First-principles data

r2SCAN gives an O atom (bonded to 2 In and 2 Ga; 2.91 Å from the defect) at an O vacancy holding one H (charge +1; as H on metal; the missing O was bonded to 1 In, 1 Ga and 1 Zn; nearest metals Ga at 1.7 Å, Zn at 2.1 Å, In at 2.3 Å, Zn at 2.8 Å and Zn at 3.0 Å) in InGaZnO$_4$ with an amorphous structure (remark: not checked against measurements; a learned potential made the glass; without the cell's charged background, about 0.2 eV higher per unit of positive charge; with the core hole its sign may differ) an initial-state chemical shift of the O 1s binding energy from its mean in the defect-free film of 0.42 eV and an O 1s binding energy shift without final-state effects, relative to the same atom in the absence of the defect of 0.09 eV.

r2SCAN gives an O atom (bonded to 1 In and 2 Ga; 3.47 Å from the defect) at an O vacancy (charge +2; the missing O was bonded to 1 In, 1 Ga and 1 Zn; nearest metals Zn at 2.1 Å, Ga at 2.7 Å, In at 2.9 Å, Zn at 3.4 Å and Ga at 3.5 Å) in a-In–Ga–Zn–O with cation ratio In:Ga:Zn = 1:2:1 (remark: not checked against measurements; a learned potential made the glass; includes a lasting rearrangement of the glass; without the cell's charged background, about 0.2 eV higher per unit of positive charge; with the core hole its sign may differ) an initial-state chemical shift of the O 1s binding energy from its mean in the defect-free film of 0.05 eV and an O 1s binding energy shift without final-state effects, relative to the same atom in the absence of the defect of 0.11 eV.

r2SCAN predicts that an O atom (bonded to 1 In and 3 Zn; 3.83 Å from the defect) at an O vacancy (charge 0; the missing O was bonded to 2 In and 1 Ga; nearest metals In at 2.0 Å, In at 2.4 Å, Ga at 2.6 Å, Zn at 3.1 Å and In at 3.8 Å) in a-In–Ga–Zn–O with cation ratio In:Ga:Zn = 1:1:2 (remark: not checked against measurements; a learned potential made the glass; with the core hole its sign may differ) has an initial-state chemical shift of the O 1s binding energy from its mean in the defect-free film of 0.06 eV and an O 1s binding energy shift without final-state effects, relative to the same atom in the absence of the defect of -0.29 eV.

r2SCAN predicts that an O atom (bonded to 3 In; 3.12 Å from the defect) at interstitial H (charge -1; as H on metal; nearest metals Zn at 1.7 Å, Zn at 1.8 Å, In at 2.1 Å, In at 3.1 Å and In at 3.3 Å) in a-In–Ga–Zn–O with cation ratio In:Ga:Zn = 2:1:1 (remark: not checked against measurements; a learned potential made the glass; usually not the lowest form at this charge; without the cell's charged background, about 0.2 eV higher per unit of positive charge; with the core hole its sign may differ) has an initial-state chemical shift of the O 1s binding energy from its mean in the defect-free film of 0.39 eV and an O 1s binding energy shift without final-state effects, relative to the same atom in the absence of the defect of 0.02 eV.

r2SCAN gives an O atom (bonded to 4 In; 3.25 Å from the defect) at an O vacancy (charge 0; the missing O was bonded to 3 In; nearest metals In at 1.5 Å, In at 1.8 Å, In at 3.0 Å, In at 3.6 Å and In at 3.7 Å) in amorphous In2O3 (remark: not checked against measurements; a learned potential made the glass; with the core hole its sign may differ) an initial-state chemical shift of the O 1s binding energy from its mean in the defect-free film of -0.19 eV and an O 1s binding energy shift without final-state effects, relative to the same atom in the absence of the defect of -0.16 eV.

r2SCAN gives an O atom (bonded to 2 Ga and 2 Zn; 2.89 Å from the defect) at an O vacancy holding one H (charge -1; as H on metal; the missing O was bonded to 2 Ga and 2 Zn; nearest metals Zn at 1.9 Å, Ga at 2.1 Å, Ga at 2.1 Å, Zn at 2.2 Å and Zn at 3.2 Å) in amorphous gallium-zinc oxide (1:1 Ga:Zn) (remark: not checked against measurements; a learned potential made the glass; metals trap two of the electrons, and in HSE06 such forms are almost never as stable as charge +1; without the cell's charged background, about 0.2 eV higher per unit of positive charge; with the core hole its sign may differ) an initial-state chemical shift of the O 1s binding energy from its mean in the defect-free film of 0.07 eV and an O 1s binding energy shift without final-state effects, relative to the same atom in the absence of the defect of -0.04 eV.

r2SCAN gives an O atom (of a hydroxyl; neighbours Ga at 1.78 Å (which has 4 O); H at 0.978 Å; 0.98 Å from the defect) at interstitial H (charge -1; as a hydroxyl; nearest metals Ga at 2.4 Å, Ga at 2.7 Å, Ga at 2.8 Å, Ga at 2.9 Å and Ga at 3.1 Å) in Ga$_2$O$_3$ with an amorphous structure (remark: not checked against measurements; a learned potential made the glass; metals trap two of the electrons, and in HSE06 such forms are almost never as stable as charge +1; without the cell's charged background, about 0.2 eV higher per unit of positive charge; with the core hole its sign may differ) an initial-state chemical shift of the O 1s binding energy from its mean in the defect-free film of -0.55 eV and an O 1s binding energy shift without final-state effects, relative to the same atom in the absence of the defect of -0.68 eV.